DFT results

According to DFT-PBEsol, HfTi2NbN4 [Pmm2] has an elastic Debye temperature of 665.5 K.
According to DFT (LDA), CaMg2H6 [P4/mmm] (+2.4% biaxial strain in the (110) plane) has an energy relative to the unstrained cell of 4.189 meV/atom and a mean in-plane stress, positive in tension of 2.569 GPa.
According to hybrid DFT (HSE06), cubic Laves phase TiCr₂ (uniaxial strain ∥ [111]: +0.5%) (remark: without LO-TO splitting) has a highest zone-center phonon frequency of 407 cm-1.
According to DFT-PBEsol, D03 Fe₃Ge (uniaxial strain ∥ [111]: +1.2%) (remark: without LO-TO splitting) has a highest zone-center phonon frequency of 269 cm-1.